First-principles data

BaPdZnAs₂ in C2/m, No. 12 (+2.4% biaxial strain parallel to (001)) was studied in GGA-PBE, where its density of states N(E) averaged over approximately E_F ± 0.2 eV equals 0.487 states/eV per atom, its E_strain equals 7.961 meV per atom and its mean in-plane normal stress in the tension-positive convention equals 2.401 GPa.
SnGe₃O₈ in Cmmm, No. 65 was studied in WC, where its conduction-band effective mass equals 0.18 m₀.
Within DFT-LDA, delafossite CuAlO₂ in R-3m, No. 166 is found to have a computed energy gap of 2.16 eV.
Within GGA-PBEsol, ScBiO₂Te in I4mm, No. 107 (-3% (110) biaxial strain, out-of-plane dimension fixed) (remark: without LO-TO splitting) is found to have a highest Γ-point phonon frequency of 527 cm^-1.
Within HSE06@PBE, SiGeO₄ in Cmmm, No. 65 (-2.25% (001) biaxial strain, out-of-plane dimension fixed) is found to have a computed E_g (direct) of 5.683 eV.
NbTi2MoS8 in P-6m2 was studied in optB88-vdW, where its density of states N(E) averaged over approximately E_F ± 0.4 eV equals 0.382 states/eV per atom.
As₂Se₅ in Fdd2, No. 43 was studied in PBE+D3(BJ), where its formation energy from the elements equals 0.03 eV/atom.
Within GGA-PBEsol, KW₂Se₄ in Fd-3m, No. 227 (under an applied pressure of 3 GPa) is found to have a lattice parameter along the a axis of 11.12 Å, a calculated density of 6.991 g/cm³, an average nearest-neighbor distance ⟨d_NN⟩ of 2.598 Å and an average Se-site bond length (3 nearest neighbors) of 2.560 Å.
SnHfO₄ in P-42₁m, No. 113 (ε_[110] = +1.5%, uniaxial) was studied in r2SCAN+rVV10, where its computed energy gap equals 3.19 eV.
half-Heusler HfPtSn (keeping the TiPtSn lattice) was studied in r2SCAN meta-GGA (remark: without LO-TO splitting), where its highest Γ-point phonon frequency equals 197 cm^-1.
In experiments on Si3N4 (phase not stated), the shear modulus is 120 GPa (ceramic, hot-pressed) and the Young's modulus is 304 GPa (300 K). Within MACE-MPA-0 (machine-learned potential), willemite-II Si₃N₄ is found to have a modulus of rigidity (Hill average) of 152.8 GPa, a Young's modulus (Voigt–Reuss–Hill average) of 383.0 GPa and a ΔE relative to P63/m of 118.9 meV per atom.
Bi₄S₃Te₃ in R3m, No. 160 (+1% biaxial strain parallel to (0001)) was studied in PBE+D3(BJ) (remark: doubtful: the gap is so narrow that the bands may be inverted), where its direction-averaged hole mass m_h (harmonic mean) equals 0.390 m₀.